Simulation summary

gas-phase insertion TiCpCl3 + SiCl2 → Ti(SiCl3)CpCl2
functional: ωB97X-D3(BJ)
S(TS) − S(separated reactants) at 298 K and 1 bar on the singlet spin surface: -192.2 J/(mol K)
ΔZPVE from the separated reactants to the singlet TS: 2.8 kJ mol⁻¹

H-terminated Si0.75Ge0.25(001)-(2×1) at the in-plane lattice parameter of Si (−1.0% strain), reaction Si2H6(g) + H* → SiH3* + SiH4(g) (exchange with a surface group; the molecule's Si atom gives one of its own H atoms to the leaving group, and takes the surface's) at a surface Si atom, 2.36 nm² cell
functional: RPBE//r2SCAN+rVV10
remark: not checked against measurements; one random arrangement of the alloy
forward reaction barrier from the adsorbed state: 1.54 eV
ETS − E(separated reactants): 1.93 eV
ΔE‡_rev (adsorbed products): 1.91 eV
overall kinetic barrier for reaction and desorption (largest cumulative climb between any state and a later one): 1.93 eV

polar Pca2₁ phase of HfO2 with 6.25 cat.% Gd and F on 3.12% of anion sites, stress-free, one quasi-random Hf30Gd2O62F2 cell
functional: DFT-PBEsol
remark: not checked against measurements
orientationally averaged ε∞: 5.03

HF2⁻ attack on a B(OH)2-OB(OH)2 cluster representing B2O3 with B–O bond rupture in aqueous medium, 3 further explicit waters, etchant at 1 mol/L, associative path
functional: LC-ωPBE-D3(BJ)/SMD//B3LYP-D4
remark: this method missed its lab check
reactant-complex free energy at 25 °C, referenced to the free reactants: 13.0 kJ mol⁻¹
Gibbs free energy difference ΔG at 25 °C of transition state 1 (B-F formation accompanied by H transfer) with respect to the sum of the isolated reactants: 52.4 kJ mol⁻¹
ΔG(INT) vs. separated reactants (adduct, 25 °C): 14.3 kJ mol⁻¹
Gibbs free energy ΔG at 25 °C of the second transition state, in which the B–O bond breaks and H is transferred, referenced to infinitely separated reactants: 49.0 kJ mol⁻¹
Gibbs free energy of the product complex relative to the separated reactants at 25 °C: -2.9 kJ mol⁻¹

gaseous TaCl4(StBu), name: (tert-butanethiolato)tetrachlorotantalum
functional: ωB97X-D3(BJ)
Ta Hirshfeld charge: 0.55 e
least positive Hirshfeld partial charge among the chlorine atoms: -0.15 e
most positive Cl net atomic charge by Hirshfeld partitioning: -0.14 e
Hirshfeld charge on the tert-butanethiolato ligand: 0.00 e

gas-phase reaction Ga(acac)3 + HF → GaF(acac)2 + Hacac, acac: acetylacetonato
functional: r2SCAN-D4//PBE0-D3(BJ)
remark: not checked against measurements; the barrier from the reactants' complex may be much higher
ΔH^‡ at 298 K for one step, referenced to isolated reactants: 54.1 kJ mol⁻¹

silylated SiO2 (α-cristobalite, (101) face) with 2.4 –OSi(CH₃)₃ and 2.4 residual OH per nm², O atom (in O2; bonded to O, and to C of the surface; accepting an H bond from O) of reacted O2 (turned into CH3O2 (with CH3 from the slab, on Si)), coverage 0.61 per nm²
functional: r2SCAN+rVV10
remark: one of several forms of this termination; other products may be lower
O-O bond distance: 1.47 angstrom
length of the O-C bond to the substrate: 1.42 angstrom
acceptor···H separation in the H bond accepted from O–H: 1.72 angstrom
z coordinate relative to the highest non-hydrogen atom of the slab without adsorbate: -2.0 angstrom

tetragonal (P42/nmc) ZrO2 with Ca on 9.38% of the cation sites and compensating vacancies on 4.69% of the O sites, stress-free, one quasi-random Zr29Ca3O61 cell
functional: DFT-PBEsol
remark: the same calculation in r2SCAN+rVV10 missed its lab check; the tetragonal cell is distorted, and is tetragonal only on average
⟨ε^S⟩, static relative permittivity: 36.9
smallest principal value of εr^S (static): 29.0
intermediate principal static κ at fixed strain: 36.4
largest principal low-frequency dielectric constant, clamped (fixed strain): 45.3